Calculated properties

formula & symmetry & system & method & density of states within about 0.2 eV of the Fermi energy [states/eV per atom] \\
\hline
triclinic PdO$_2$F$_5$ & P1 & ε = +2.4% along [001], all other strain components zero & LDA & 0.687 \\
tetragonal Ba$_6$MgCu & I4/mmm & - & r2SCAN+SOC & 1.187 \\